Computed values

* Ru(PF3)5(g) + 10 NH3(g) → Ru(s) + 5 N2(g) + 5 PH3(g) + 15 HF(g): rev-vdW-DF2 (remark: this method missed its lab check, putting depositions too far uphill) ΔE_el for the reaction 17.73 eV, ΔG_rxn (200 °C, each gas at 1 bar) 5.78 eV, ΔG_rxn (300 °C, each gas at 1 bar) 3.73 eV, ΔG_rxn (400 °C, each gas at 1 bar) 1.67 eV
* (101) face of α-cristobalite (SiO2) bearing 4.9 chlorine atoms per square nanometer, reaction SiMe3(NMe2) → SiMe3* + NMe2* (opening one of the surface's Si-O bonds; SiMe3(NMe2) = (dimethylamino)trimethylsilane), 1.63 nm² cell, gas at 10 Pa: transition-state theory on optB88-vdW//r2SCAN+rVV10 (remark: r2SCAN+rVV10 missed its lab check on sticking probabilities; the product can fall back, so it assumes a further step that takes 1 s; with estimated vibrations) log10 of the net turnover frequency in s⁻¹ at 150 °C, neglecting competing reactions -40.4, log10 of the net turnover frequency in s⁻¹ at 250 °C, neglecting competing reactions -35.8, log10 of the net turnover frequency in s⁻¹ at 350 °C, neglecting competing reactions -32.7, log10 of the net turnover frequency in s⁻¹ at 450 °C, neglecting competing reactions -30.4
* reduced-density amorphous InGaZnO4 (ρ = 4.75 g cm⁻³), O atom (neighbours Zn at 1.91 Å (which has 3 O), In at 2.07 Å (5 O), In at 2.15 Å (3 O); 2.88 Å from the defect) at an O vacancy holding one H (charge 0; as H on metal; the missing O was bonded to 2 In, 1 Ga and 1 Zn; nearest metals Zn at 2.0 Å, Ga at 2.2 Å, In at 2.6 Å, In at 2.9 Å and Ga at 3.2 Å): HSE06 on r2SCAN geometries (remark: a learned potential made the glass; this form is never the stable one in HSE06) s-like net spin within the atom's PAW radius 0.015 electrons, p-projected spin density integrated over the atomic PAW sphere 0.043 electrons
* bare Cu(111), surface Cu atom (bonded to 9 Cu, and to Al of the adsorbate; level with the adsorbate-free surface's top heavy atom; one of 2 alike) beside intact adsorbed AlMe3, coverage 1.14 per nm²: r2SCAN+rVV10 shortest Cu–Cu bond 2.49 Å, longest Cu–Cu bond 2.56 Å, bond length between surface Cu and adsorbate Al 2.62 Å
* Si(110) with a single fluorine atom chemisorbed on each first-layer silicon atom, etch step (*Si)(*SiF)2SiF + HF(g) → (*Si)(*SiF)SiF2 + *SiHF (HF breaking the Si-Si chain bond), 1.25 nm² cell: r2SCAN+rVV10 (remark: not checked against measurements) reactant adsorption energy (negative if bound) -0.29 eV, energy change on forming the product from the separated reactants -0.39 eV
* cubic SrTiO3 in Pm-3m, Mo on Sr's site: G₀W₀@r2SCAN + r2SCAN relaxation energies (remark: less sure for a partly filled d or f shell; a charge may not be stable; the host's gap is unsure; not converged with the cell's size; not checked against measurements) trap level E_t − E_v (3+/4+) 1.95 eV
* dissociative electron attachment to gas-phase CF3CHO yielding CF3CO⁻ + H, parent molecule: trifluoroacetaldehyde: PBE0-D3(BJ)//ωB97X-D3(BJ) (remark: not checked against measurements) thermochemical onset at 0 K 2.41 eV
* a-Si3N4 surface at coverages of 4.3 nm⁻² for F and 4.3 nm⁻² for NH, reaction HfCl4 → HfCl3* + Cl* (opening one of the surface's Si-N bonds), 1.16 nm² cell: HSE06-D3(BJ)//r2SCAN+rVV10 (remark: r2SCAN+rVV10 missed its lab check on barriers; its edge-sharing tetrahedra may be unusually reactive; one patch of a glass that a learned potential made; the saddle covers only part of the step; the slab has a lower form) activation energy from the adsorbed state 1.28 eV, E_TS − E(separated reactants) 0.11 eV
* InN in P63mc, shear displacement of 1/3[-12-10] across the (10-10) slip plane, between atomic planes 1.02 Å apart, between its closer planes: LDA on r2SCAN geometries (remark: not checked against measurements) unstable stacking energy, atoms relaxed laterally as well as along the fault normal 2226 mJ/m²
* hexagonal GeO2, substitutional P on the O site: r2SCAN with HSE06 band edges (remark: an unsure finite-size correction; the host's gap may be too narrow; this method missed its lab check) trap level E_t − E_v (4+/5+) 1.09 eV, trap depth E_c − E_t (4+/5+) 4.39 eV, trap level E_t − E_v (3+/4+) 1.52 eV, trap depth E_c − E_t (3+/4+) 3.96 eV, trap level E_t − E_v (1+/3+) 2.43 eV, trap depth E_c − E_t (1+/3+) 3.06 eV
* w-ZnO:Ca with Ca at 25% of cation sites, (0001) film at -3% biaxial strain, one quasi-random Zn36Ca12O48 cell, single domain: DFT (LDA) (remark: the same calculation in r2SCAN+rVV10 missed its lab check) clamped-film piezoelectric coefficient d33,f along the film normal 6.00 pm/V
* w-Al0.75Sc0.25N:Ga with Ga at 16.7% of cation sites, (0001) film at -2% biaxial strain, one quasi-random Al28Sc12Ga8N48 cell, uniform polarization reversal through the layered hexagonal structure: r2SCAN+rVV10 (remark: this method missed its lab check; real films switch at far lower fields) homogeneous-switching coercive field from the path's steepest slope, forward 37.5 MV/cm, backward intrinsic coercive field (maximum-slope estimate from the switching path) 37.5 MV/cm
* anatase TiO2 with 1 Ti replaced by Te in a supercell of 16 formula units, stress-free, space group P-4m2, the ideal anatase cell's axes a ≤ b, single domain at 0 K and fixed strain: DFT (LDA) (remark: the same calculation in r2SCAN+rVV10 missed its lab check; functionals give different space groups; the gap is narrow, which makes responses unsure) minimum eigenvalue of the total (electronic + ionic) dielectric tensor 30.4, middle eigenvalue of the static dielectric tensor 64.8, largest principal component of the total (electronic + ionic) static dielectric tensor 64.8
* 180° domain wall on the (11-20) plane in wurtzite ZnS, the armchair inversion boundary: r2SCAN+rVV10 average zinc bond length within a domain 2.326 Å, mean Zn bond length at the domain wall 2.323 Å, ⟨d(Zn)⟩, saddle point of wall motion 2.316 Å
* polar orthorhombic (Pca21) Hf0.5Zr0.5O2 with Gd on 6.25% of the cation sites and compensating vacancies on 1.56% of the O sites, (001) film at -1% biaxial strain, one quasi-random Hf15Zr15Gd2O63 cell, single domain, axis 1 the long one and 3 along the polarization as counted from fluorite: DFT (LDA) (remark: not checked against measurements) elastic stiffness coefficient c11 (Voigt notation) 420 GPa, elastic stiffness coefficient c22 (Voigt notation) 390 GPa, elastic stiffness coefficient c33 (Voigt notation) 392 GPa, elastic stiffness coefficient c23 (Voigt notation) 140 GPa, elastic stiffness coefficient c13 (Voigt notation) 144 GPa, elastic stiffness coefficient c12 (Voigt notation) 186 GPa
* the reaction SiF* → F* + Si* on Rh(111): rev-vdW-DF2 F–Si distance in the transition state, breaking bond 2.54 Å, TS imaginary mode frequency with a frozen slab (absolute value) 118 cm-1, Bader charge on the adsorbate in the transition state (net) 0.29 e, change in forward activation energy on including zero-point energy -0.04 eV
* L12 Al3Sc in Pm-3m, Si on Sc's site: DFT (r2SCAN) (remark: not checked against measurements) algebraically smallest eigenvalue of P_ij, the elastic dipole tensor (positive if the crystal expands) -1.1 eV, intermediate eigenvalue of the elastic dipole tensor (positive for lattice expansion) -0.5 eV, largest principal value of the elastic dipole tensor (positive for lattice expansion) -0.5 eV
* gas-phase reaction AlMeCl2 + HF → AlFCl2 + CH4: ωB97M-V//PBE0-D3(BJ) (remark: not checked against measurements; the reactants first form a complex; the barrier from the reactants' complex may be much higher) one-step activation enthalpy at 298 K relative to the separated reactants -18.1 kJ mol⁻¹, activation Gibbs energy ΔG‡ at 298 K and 1 bar for a single step, with separated reactants as the zero of energy 25 kJ mol⁻¹, activation Gibbs energy ΔG‡ at 500 K and 1 bar for a single step, with separated reactants as the zero of energy 54 kJ mol⁻¹, activation Gibbs energy ΔG‡ at 700 K and 1 bar for a single step, with separated reactants as the zero of energy 84 kJ mol⁻¹
* amorphous ternary oxide containing gallium and zinc in a mole ratio of 1 to 2, Zn atom (neighbours O at 1.87, 1.89 and 1.97 Å; nearest metal Zn at 2.87 Å; 1.81 Å from the defect) at an O vacancy (charge +1; the missing O was bonded to 1 Ga and 3 Zn; nearest metals Ga at 1.7 Å, Zn at 1.8 Å, Zn at 2.6 Å, Zn at 2.6 Å and Zn at 3.5 Å): DFT (r2SCAN) (remark: a learned potential made the glass; this form is never the stable one in HSE06) s-like net spin within the atom's PAW radius 0.009 electrons, p-projected spin density integrated over the atomic PAW sphere 0.026 electrons, d contribution to the atomic spin moment inside the PAW sphere 0.021 electrons
* reaction Al(CH3CH(CH3)O)(CH3)* → Al(CH3CH(CH3)O)* + CH3* on Al-terminated γ-TiAl(110): harmonic transition-state theory on RPBE//rev-vdW-DF2 log10 k_f(200 °C) in s⁻¹ 4.3, log10 k_f(300 °C) in s⁻¹ 5.8, log10 k_f(400 °C) in s⁻¹ 6.8, log10 of the backward rate constant in site⁻¹ s⁻¹ at 300 °C and unit coverages 10.3
* HfO2 in Pca21, complex of a vacant O site and a vacant O site, charge -1, spin 1/2, on the O site with 4 Hf at a mean 2.18 Å and the O site with 4 Hf at a mean 2.18 Å, about C1 symmetry, nucleus: Hf with 6 O at 2.03 to 2.20 Å, 3.32 Å from the atom with the most spin: DD-PBE0 on HSE06 geometries (remark: hardly checked against measurements for such a metal; this charge is never the stable one; the electron may be partly the host's own; the orbital term is left out, and may be large; the isotropic part lacks core polarization) isotropic hyperfine coupling constant of ¹⁷⁷Hf 17.2 MHz, ¹⁷⁷Hf anisotropic hyperfine parameter b (A∥ = a + 2b) 2.00 MHz
* A-type La2O3, substitutional Er on the La site, with chemical potentials relative to the elements of 0 eV for Er and 0 eV for La: r2SCAN with HSE06 band edges (remark: the guest's 4f shell is frozen; not checked against measurements) ΔE_f(q = +2) with the Fermi energy at the VBM -1.65 eV, ΔE_f(q = 0) with the Fermi energy at the VBM 0.03 eV, ΔE_f(q = -1) with the Fermi energy at the VBM 4.90 eV, formation energy for E_F in the middle of the band gap 0.03 eV
* bilayer of WSSe (S-W-Se from the bottom) on MoSSe (S-Mo-Se from the bottom) with its upper layer shifted 7/12 of the cell's long diagonal from AbA AcA stacking, sites lettered from the bottom, anions in capitals, strained to a common lattice, AbA BaB is at 1/3: r2SCAN+rVV10 (remark: not checked against measurements) E − E(AbA BaB) 22.06 meV per unit cell, vertical distance between the nearest atomic planes of adjacent layers 3.318 Å, electrostatic potential difference (vacuum above minus vacuum below) 1405.3 mV
* gas-phase reaction Si(NMe2)(OH)3 → Si(NMe2)(OH)2 + OH: CCSD(T)//PBE0-D3(BJ) (remark: not checked against measurements) bond dissociation energy at 298 K (as an enthalpy) 565.9 kJ mol⁻¹
* amorphous Al2O3 surface with an OH density of 7.2 nm⁻², reaction O-H* + Ru(EtCp)2 → O-Ru(EtCp)* + EtCpH (Ru(EtCp)2 = bis(ethylcyclopentadienyl)ruthenium) at a full inhibitor layer of bis(dimethylamino)dimethylsilane (bound by SiMe2(NMe2)2 + H* → SiC4H12N* + C2H7N; 1.8 per nm²), less one molecule per cell,, 1.11 nm² cell, gas at 10 Pa: transition-state theory on r2SCAN+rVV10 (remark: not checked against measurements; an unconfirmed saddle; one patch of a glass that a learned potential made; the slab has a lower form; with estimated vibrations) Arrhenius activation energy E_a with the adsorbed state as initial state, T = 250 °C 1.93 eV, log₁₀ of the Arrhenius prefactor for the surface reaction starting from the adsorbed state, in s⁻¹, at 250 °C 12.1, log10 of the rate constant from the adsorbed state in s⁻¹ at 250 °C -6.5, lg(k_rev/s⁻¹), T = 250 °C 10.5, log10 of the reactive sticking probability at 250 °C -14.5
* polar orthorhombic (Pca21) HfO2 with Y on 6.25% of the cation sites and Ta on 6.25% of the cation sites, (001) film at 0% biaxial strain, one quasi-random Hf28Y2Ta2O64 cell, single domain, axis 1 the long one and 3 along the polarization as counted from fluorite: DFT (LDA) (remark: not checked against measurements) elastic stiffness coefficient c44 (Voigt notation) 94 GPa, elastic stiffness coefficient c55 (Voigt notation) 98 GPa, elastic stiffness coefficient c66 (Voigt notation) 140 GPa
* hydroxylated monoclinic ZrO2 (-111) surface with a bridging OH density of 4.5 nm⁻², reaction O-H* + HfCl4 → O-HfCl3* + HCl at a full inhibitor layer of butanal (bound by butanal + H* → C4H9O*; 3.0 per nm²), less one molecule per cell,, 1.33 nm² cell, gas at 10 Pa: transition-state theory on rev-vdW-DF2//r2SCAN+rVV10 (remark: not checked against measurements; from a constrained structure, not a true saddle; the true top may be higher; with estimated vibrations) log10 of the net turnover frequency in s⁻¹ at 150 °C, neglecting competing reactions 3.0, log10 of the net turnover frequency in s⁻¹ at 250 °C, neglecting competing reactions 4.1, log10 of the net turnover frequency in s⁻¹ at 350 °C, neglecting competing reactions 4.1
* bare C54-TiSi2(001) slab, reaction Hf(NMe2)4 → C8H23HfN4* + H* (by C-H scission; Hf(NMe2)4 = tetrakis(dimethylamido)hafnium) at a full inhibitor layer of 3-hexyne (bound by hexyne → C6H9* + H*; 2.6 per nm²), less one molecule per cell,, 1.57 nm² cell, gas at 10 Pa: transition-state theory on rev-vdW-DF2//r2SCAN+rVV10 (remark: not checked against measurements; assumes that the H is carried off; from a constrained structure, not a true saddle; the slab has a lower form; with estimated vibrations) log10 of the net turnover frequency in s⁻¹ at 150 °C, neglecting competing reactions -2.3, log10 of the net turnover frequency in s⁻¹ at 250 °C, neglecting competing reactions -3.2, log10 of the net turnover frequency in s⁻¹ at 350 °C, neglecting competing reactions -3.8
* amorphous TiO2 surface with an OH density of 4.1 nm⁻², tricarbonyl(trimethylenemethane)ruthenium adsorbed, 1.46 nm² cell, gas at 10 Pa: transition-state theory on HSE06-D3(BJ)//r2SCAN+rVV10 (remark: not checked against measurements; one patch of a glass that a learned potential made) log10(θ) at adsorption-desorption equilibrium for the intact molecule, 250 °C, reactions ignored -4.2
* gas-phase reaction TiCl3(NHEt) → TiHCl3 + HN=CHMe: r2SCAN-D4//PBE0-D3(BJ) (remark: not checked against measurements) ΔH_298K for the reaction 231.3 kJ mol⁻¹
* ZrO2 (polar orthorhombic Pca2₁) doped with Sc on 6.25% of the cation sublattice and charge-balanced by vacancies on 1.56% of O sites, (111) film at +1% biaxial strain, one quasi-random Zr30Sc2O63 cell, uniform polarization reversal with the polar and spacer layers swapping roles: DFT (r2SCAN) (remark: the same calculation in r2SCAN+rVV10 missed its lab check; real films switch at far lower fields) homogeneous-switching coercive field from the path's steepest slope, forward 7.4 MV/cm, backward intrinsic coercive field (maximum-slope estimate from the switching path) 6.6 MV/cm
* 4H-polytype SiC(000-1) otherwise covered by H, reaction BH2* → BH* + H* (decomposition of an adsorbed fragment; the group's H moves to a surface C atom that is two bonds from its site) at two neighbouring top atoms (C-BH2 and bare C), 0.98 nm² cell: r2SCAN+rVV10 TS distance between the H and C atoms that become bonded 1.47 Å, TS bond length of the B–H bond that is cleaved 1.56 Å, lower bound on the imaginary frequency of the transition state 1629 cm-1